Computed values

We ran r2SCAN on a random zinc-blende Zn0.667Mg0.333Se alloy and found that its a is 5.761 Å, its mean d(Mg-Se) is 2.557 Å and its mean d(Se-Zn) is 2.465 Å.
We ran LDA on anatase TiO2 with 2 La for Ti and 1 Mo for Ti in 8 formula units (lowest arrangement found, stress-free, space group P1, the ideal anatase cell's axes a ≤ b) (remark: not checked against measurements; the anatase cell is probably only metastable; the anatase cell is partly reconstructed) and found that its lattice constant a is 3.758 Å, its b is 3.851 Å, its c is 10.769 Å, its V<sub>f</sub>.u. is 38.29 Å^3 and its maximum absolute deviation of the lattice angles α, β, γ from 90° is 10.0 °.
When wurtzite ZnO containing 16.7 at.% magnesium relative to total cations ((0001) film at -2% biaxial strain, one quasi-random Zn40Mg8O48 cell) is calculated with r2SCAN (remark: not checked against measurements), the a is 3.176 Å and the lattice parameter c is 5.298 Å.
We ran PBEsol on LiTaO3 [R3c] (LiNbO3-type structure) and found that its lattice constant a is 5.143 Å and its c is 13.776 Å. Measurements on it find a = 5.154, c = 13.784 Å (298 K, melt Ta/Li ratio 1.000).